Calculated properties

* a free-standing (111) film of 3 cation layers cut from polar orthorhombic (Pca21) Hf0.5Zr0.5O2, polar axis c, Hf and Zr in alternate planes, with 4 H2O taken up on each face per 45 Å² cell: one-shot HSE06 on r2SCAN+rVV10 orbitals and geometries (remark: not checked against measurements; some molecules are loosely bound and turn easily; sensitive to the arrangement of H) ionization energy shift with respect to the bare film (referenced to the bulk band edge, average of both faces) -0.66 eV
* free-standing (001) slab of tetragonal (P42/nmc) HfO₂ with 6 cation layers, Miller indices referred to a 3.6 × 3.6 × 5.2 Å cell, NH substituted for O, 2 per 25 Å² surface cell on each side: one-shot HSE06 on r2SCAN+rVV10 orbitals and geometries (remark: not checked against measurements; it may have no barrier to the lower form; sensitive to the arrangement of H; only metastable) ionization energy shift with respect to the bare film (referenced to the bulk band edge, average of both faces) -1.86 eV
* a free-standing (110) film of 8 cation layers cut from polar orthorhombic (Pca21) ZrO2, polar axis c, with 1 HCl taken up on each face per 37 Å² cell: one-shot HSE06 on r2SCAN+rVV10 orbitals and geometries (remark: not checked against measurements; sensitive to the arrangement of H) ionization energy shift with respect to the bare film (referenced to the bulk band edge, average of both faces) 1.94 eV